The reaction AlMe3 → AlMe2* + Me* (dissociative adsorption) on clean copper (110) surface (1.08 nm² cell) was studied in r2SCAN+rVV10, where its net charge of the reacting Al atom from Bader analysis of the transition state equals 2.17 e and its net charge of the reacting C atom from Bader analysis of the transition state equals -0.38 e.

Within r2SCAN+rVV10, the ligand transfer F* + In(CH3)3 → CH3* + InF(CH3)2, which hands CH3 to a top Al atom (originally bonded to 6 F) on sixfold-coordinated site on the α-AlF₃ (011̄2) surface (1.92 nm² cell) is found to have a Bader charge of the reacting Al atom in the activated complex of 2.64 e, a Bader charge of the reacting F atom in the activated complex of -0.87 e, a Bader charge of the reacting In atom in the activated complex of 1.38 e and a Bader charge of the reacting C atom in the activated complex of -0.60 e.